First-principles data

transition-state theory on rev-vdW-DF2//r2SCAN+rVV10 gives the reaction O-H* + Ru(EtCp)2 → O-Ru(EtCp)* + EtCpH (Ru(EtCp)2 = bis(ethylcyclopentadienyl)ruthenium) at a full inhibitor layer of (dimethylamino)dimethyl(octyl)silane (bound by SiMe2(nOct)(NMe2) + H* → SiC10H23* + C2H7N; 2.8 per nm²), less one molecule per cell, on amorphous SiO2 with 4.1 OH per nm² (1.45 nm² cell, gas at 10 Pa) (remark: not checked against measurements; an unconfirmed saddle; one patch of a glass that a learned potential made; the reference layer relaxed to a lower form; the separated products may be too high; the slab has a lower form; with estimated vibrations) a lg(r_net / s⁻¹) per site, competing pathways excluded, T = 150 °C of -19.9, a lg(r_net / s⁻¹) per site, competing pathways excluded, T = 250 °C of -16.7 and a lg(r_net / s⁻¹) per site, competing pathways excluded, T = 350 °C of -14.5.

transition-state theory on r2SCAN+rVV10 predicts that the reaction NH2* + ethanedithiol → C2H5S2* + NH3 (ethanedithiol = 1,2-ethanedithiol) on amorphous Si3N4 with 4.3 NH2 and 4.3 NH per nm² (1.16 nm² cell, gas at 10 Pa) (remark: this method missed its lab check on sticking probabilities; its edge-sharing tetrahedra may be unusually reactive; one patch of a glass that a learned potential made; the saddle covers only part of the step; the slab has a lower form) has a log10 of the back-reaction rate constant in s⁻¹ at 250 °C of 2.5.